First-principles data

PET-OMat-S (machine-learned potential) gives the potassium gallium bromide KGaBr3 in C2/m a ΔE_f of -1.35 eV/atom.
HSE06 predicts that the barium palladium platinum telluride Ba4Pd3PtTe4 in C2 has a ΔE_f of -1.43 eV/atom.